| Formula | Case | Functional | Remark | Change in adsorption energy from the clean surface (positive if weaker) [eV] |
|---|---|---|---|---|
| CH<sub>3</sub>(ads) on Mo(110) precovered with cyclopentadienyl (Cp) groups at 2.3 per nm² | 1.75 nm² cell | RPBE//rev-vdW-DF2 | the same calculation in rev-vdW-DF2 missed its lab check on clean surfaces; the clean surface's cell may differ in width | 0.26 |
| H2 adsorbed on Ru(0001) precovered with 1.3 chd per nm² | 1.59 nm² cell, chd: 1,3-cyclohexadiene | r2SCAN+rVV10//rev-vdW-DF2 | the same calculation in rev-vdW-DF2 missed its lab check on clean surfaces; it may split as it lands; the search may have missed a lower arrangement of the layer; the clean surface's cell may differ in width | 0.04 |
| CH<sub>3</sub>CHOH adsorbed on CO-precovered Rh(111) with 9.9 CO per nm² | 1.01 nm² cell | r2SCAN+rVV10//rev-vdW-DF2 | the same calculation in rev-vdW-DF2 missed its lab check on clean surfaces; includes a transfer of charge that depends on the cell, and is probably overstated; the slab's lower magnetic state isn't used; it binds differently on the clean surface | 0.05 |